Simulation summary

formula & symmetry & functional & result \\
\hline
Ba2SrV2O8 & R-3m & PET-OMAD-S+D3(BJ) (machine-learned potential) & elastic constant C44 34.78 GPa; highest Γ-point phonon frequency of the simulation cell 890.2 cm^-1; mixing energy relative to Ba3V2O8 and Sr3V2O8 in the R-3m structure 16.21 meV atom⁻¹; Voigt-Reuss-Hill Poisson ratio ν_VRH 0.310; longitudinal sound velocity v_l (polycrystalline) 5.114 km s⁻¹; speed of sound (shear waves, polycrystal) 2.684 km s⁻¹ \\
La4YIn5 & P4/mmm, #123 & PET-OMat-S (machine-learned potential) & elastic constant C44 35.94 GPa; Voigt-Reuss-Hill Poisson ratio ν_VRH 0.344; longitudinal sound velocity v_l (polycrystalline) 3.258 km s⁻¹; speed of sound (shear waves, polycrystal) 1.587 km s⁻¹; θ_D^el 170.6 K \\
W8Mo & I4/mmm, #139 & PET-OMat-S (machine-learned potential) & elastic constant C44 133.7 GPa; Voigt-Reuss-Hill Poisson ratio ν_VRH 0.291; longitudinal sound velocity v_l (polycrystalline) 5.146 km s⁻¹; speed of sound (shear waves, polycrystal) 2.793 km s⁻¹; θ_D^el 367.2 K \\
CdAlAsSe & R3m & GGA-PBEsol & elastic constant C44 22.62 GPa; Voigt-Reuss-Hill Poisson ratio ν_VRH 0.314; longitudinal sound velocity v_l (polycrystalline) 4.463 km s⁻¹; speed of sound (shear waves, polycrystal) 2.323 km s⁻¹; θ_D^el 264.1 K \\